Within HSE06, K2CoBr4 [P2_1/m] is found to have a calculated lowest direct bandgap of 4.31 eV.
La2Ti3O9 [P-1] was studied in r2SCAN, where its calculated lowest direct bandgap equals 3.09 eV.